[PBEsol ΔSCF on r²SCAN+rVV10 geometries] bare Si0.5Ge0.5(100), with buckled dimers (p(2×2)), C atom (bonded to 3 H and C) of intact adsorbed EtSH, coverage 0.82 per nm² (remark: its lab check passed, but had no case like this; one random arrangement of the alloy): C 1s binding energy (referenced to the vacuum level of the adsorbate-free surface, calibrated to one measured line) = 290.31 eV
[r²SCAN ΔSCF on r²SCAN+rVV10 geometries] dimerized Ge(100) (2×1) with a monolayer of H, one on each dimer atom, C atom (in C6H18N3Sn; bonded to 3 H and N; one of 6 alike) of the adsorbed product of the step Ge-H* + Sn(NMe2)4 → Ge-Sn(NMe2)3* + HNMe2, coverage 0.78 × 10¹⁴ cm⁻² (remark: its lab check passed, but had no case like this; the product may have lower forms): C 1s binding energy (referenced to the vacuum level of the adsorbate-free surface, calibrated to one measured line) = 289.80 eV
[HSE06 ΔSCF on r²SCAN+rVV10 geometries] unpassivated silicon (100) in the p(2×2) tilted-dimer structure, C atom (in C5H5; bonded to H and 2 C; C-C 1.42 Å) of the adsorbed product of the step MgCp2 → Mg(C5H5)* + C5H5*, coverage 0.85 × 10¹⁴ cm⁻² (remark: its lab check passed, but had no case like this; the product may have lower forms; less sure, as electrons probably drifted into a level that the hole pulls down): C 1s binding energy (referenced to the vacuum level of the adsorbate-free surface, calibrated to one measured line) = 289.59 eV
[r²SCAN ΔSCF on r²SCAN+rVV10 geometries] adsorbate-free W (110) facet, C atom (bonded to 2 H and 2 C) of intact adsorbed butanal, coverage 0.88 × 10¹⁴ cm⁻² (remark: its lab check passed, but had no case like this): C 1s binding energy (referenced to the Fermi level, calibrated to one measured line) = 285.01 eV
[PBEsol ΔSCF on r²SCAN+rVV10 geometries] adsorbate-free Rh (111) facet, C atom (bonded to 3 H and C; one of 3 alike) of intact adsorbed dicobalt hexacarbonyl tert-butylacetylene, coverage 1.01 × 10¹⁴ cm⁻² (remark: its lab check passed, but had no case like this; partly dissociated, with a bond stretched by over 18%; at best metastable, as a reacted form is lower; a charge-transfer final state, so the main line may lie higher): C 1s binding energy (referenced to the Fermi level, calibrated to one measured line) = 284.03 eV
[PBEsol ΔSCF on r²SCAN+rVV10 geometries] hydroxylated monoclinic ZrO2(-111) surface (4.5 bridging OH/nm²), C atom (bonded to 3 H and C) of intact adsorbed Pt(MeCp)Me3, coverage 0.75 × 10¹⁴ cm⁻² (remark: its lab check passed, but had no case like this): C 1s binding energy (referenced to the vacuum level of the adsorbate-free surface, calibrated to one measured line) = 289.89 eV
[r²SCAN ΔSCF on r²SCAN+rVV10 geometries] Mo(110), with half a layer of O in threefold hollows (2×1), C atom (in C13H17HfO; bonded to 3 H and O) of reacted Hf(MeCp)2Me(OMe) (split into C13H17HfO (on Mo and O) and CH3 (on Mo)), coverage 0.55 per nm² (remark: its lab check passed, but had no case like this; other products may be lower): C 1s binding energy (referenced to the Fermi level, calibrated to one measured line) = 286.18 eV
[PBEsol ΔSCF on r²SCAN+rVV10 geometries] amorphous HfO2 with a surface OH density of 6.7 nm⁻², C atom (in C12H33HfN4; bonded to 3 H and N; one of 4 alike) of reacted Hf(NEtMe)4 (turned into C12H33HfN4 (with H from the slab, on O)), coverage 0.42 × 10¹⁴ cm⁻² (remark: its lab check passed, but had no case like this; one small patch, and a learned potential made the glass; other products may be lower): C 1s binding energy (referenced to the vacuum level of the adsorbate-free surface, calibrated to one measured line) = 289.56 eV
[HSE06 ΔSCF on r²SCAN+rVV10 geometries] amorphous Al2O3 with a surface OH density of 7.2 nm⁻², C atom (bonded to 2 H and 2 C) of intact adsorbed (3-aminopropyl)triethoxysilane, coverage 0.45 × 10¹⁴ cm⁻² (remark: its lab check passed, but had no case like this; one small patch, and a learned potential made the glass; the surface is metastable, as it has a lower form): C 1s binding energy (referenced to the vacuum level of the adsorbate-free surface, calibrated to one measured line) = 290.31 eV
[RPBE ΔSCF on r²SCAN+rVV10 geometries] clean NiSi(010) (Pnma setting, b the shortest axis), C atom (in C2H6N; bonded to 3 H and N; one of 2 alike) of reacted Ta(NMe2)5 (split into C8H24N4Ta (on Ni and Si) and C2H6N (on Ni and Si)), coverage 0.44 × 10¹⁴ cm⁻² (remark: its lab check passed, but had no case like this; the thin slab distorts; the surface is metastable, as it has a lower form; other products may be lower): C 1s binding energy (referenced to the Fermi level, calibrated to one measured line) = 285.71 eV
[RPBE ΔSCF on r²SCAN+rVV10 geometries] bare Pd(111), C atom (in C6H18N3Si; bonded to 3 H and N; 3.3 Å above the adsorbate-free surface's top heavy atom) of reacted SiH(NMe2)3 (split into C6H18N3Si (on Pd) and H (on Pd)), coverage 0.95 per nm² (remark: its lab check passed, but had no case like this; other products may be lower): C 1s binding energy (referenced to the Fermi level, calibrated to one measured line) = 285.24 eV
[HSE06 ΔSCF on r²SCAN+rVV10 geometries] amorphous InGaZnO4 with a surface OH density of 6.9 nm⁻², C atom (in C7H12NOZr; bonded to H, 2 C and Zr; one of 5 alike) of the adsorbed product of the step O-Zr(C5H5)(NMe2)2* + H2O → O-Zr(C5H5)(NMe2)(OH)* + HNMe2 (earlier: ZrCp(NMe2)3 binds at O-H and loses NMe2 as HNMe2), coverage 0.86 × 10¹⁴ cm⁻² (remark: its lab check passed, but had no case like this; one small patch, and a learned potential made the glass; the surface is metastable, as it has a lower form; the product may have lower forms): C 1s binding energy (referenced to the vacuum level of the adsorbate-free surface, calibrated to one measured line) = 289.28 eV
[r²SCAN ΔSCF on r²SCAN+rVV10 geometries] adsorbate-free Pt (111) facet, C atom (bonded to 2 H and C, and to Pt of the surface; one of 2 alike) of intact adsorbed C2H4, coverage 0.94 × 10¹⁴ cm⁻²: C 1s binding energy (referenced to the Fermi level, calibrated to one measured line) = 283.30 eV
[PBEsol ΔSCF on r²SCAN+rVV10 geometries] adsorbate-free Ir (111) facet, C atom (bonded to 3 H and C; one of 2 alike) of intact adsorbed HNEt2, coverage 0.98 × 10¹⁴ cm⁻² (remark: its lab check passed, but had no case like this): C 1s binding energy (referenced to the Fermi level, calibrated to one measured line) = 284.41 eV
[r²SCAN ΔSCF on r²SCAN+rVV10 geometries] dried amorphous SiO2, with strained, exposed Si and 1.4 free OH per nm², C atom (bonded to H, 2 C and Zr; one of 5 alike) of intact adsorbed ZrCp(NMe2)3, coverage 0.69 per nm² (remark: its lab check passed, but had no case like this; one small patch, and a learned potential made the glass; the surface is metastable, as it has a lower form; partly dissociated, with a bond stretched by over 18%; at best metastable, as a reacted form is lower): C 1s binding energy (referenced to the vacuum level of the adsorbate-free surface, calibrated to one measured line) = 291.17 eV
[r²SCAN ΔSCF on r²SCAN+rVV10 geometries] bare Cu(111), C atom (in C4CoO4; bonded to O and Co; one of 2 alike) of reacted Co2(CO)8 (split into 2 × C4CoO4 (on Cu)), coverage 1.14 per nm² (remark: its lab check passed, but had no case like this; other products may be lower): C 1s binding energy (referenced to the Fermi level, calibrated to one measured line) = 286.71 eV
[PBEsol ΔSCF on r²SCAN+rVV10 geometries] bare MgO(100), C atom (in a molecule with no bond to the surface; bonded to 3 H and N; one of 6 alike) of intact adsorbed HfCp(NMe2)3, coverage 0.71 per nm² (remark: its lab check passed, but had no case like this): C 1s binding energy (referenced to the vacuum level of the adsorbate-free surface, calibrated to one measured line) = 290.38 eV
[HSE06 ΔSCF on r²SCAN+rVV10 geometries] hydroxylated anatase TiO2 (001) facet with 4.7 singly coordinated OH groups per nm², C atom (in C8H19O3Ti; bonded to O and 3 C; one of 2 alike) of the adsorbed product of the step O-Ti(OtBu)3* + H2O → O-Ti(OH)(OtBu)2* + tBuOH (earlier: Ti(OtBu)4 binds at O-H and loses OtBu as tBuOH), coverage 0.78 × 10¹⁴ cm⁻² (remark: its lab check passed, but had no case like this; the real surface's full reconstruction is left out; the product may have lower forms): C 1s binding energy (referenced to the vacuum level of the adsorbate-free surface, calibrated to one measured line) = 292.01 eV
[PBEsol ΔSCF on r²SCAN+rVV10 geometries] amorphous Ta2O5 with a surface OH density of 4.7 nm⁻², C atom (bonded to H and 2 C; one of 3 alike) of intact adsorbed pyridine, coverage 0.79 × 10¹⁴ cm⁻² (remark: its lab check passed, but had no case like this; one small patch, and a learned potential made the glass; the surface is metastable, as it has a lower form): C 1s binding energy (referenced to the vacuum level of the adsorbate-free surface, calibrated to one measured line) = 290.02 eV
[r²SCAN ΔSCF on r²SCAN+rVV10 geometries] pristine AlN (10-10) facet, C atom (bonded to O and W, and to N of the surface; C-O 1.33 Å, C-W 2.22 Å, C-surface N 1.35 Å) of intact adsorbed W(CO)6, coverage 1.08 × 10¹⁴ cm⁻² (remark: its lab check passed, but had no case like this; at best metastable, as a reacted form is lower; a bond of the surface opens; less sure, as electrons probably drifted into a level that the hole pulls down): C 1s binding energy (referenced to the vacuum level of the adsorbate-free surface, calibrated to one measured line) = 290.90 eV
[r²SCAN ΔSCF on r²SCAN+rVV10 geometries] pristine InP (110) facet, C atom (bonded to 3 H and Si; one of 2 alike) of intact adsorbed SiMe2(NMe2)2, coverage 0.68 × 10¹⁴ cm⁻² (remark: its lab check passed, but had no case like this): C 1s binding energy (referenced to the vacuum level of the adsorbate-free surface, calibrated to one measured line) = 289.47 eV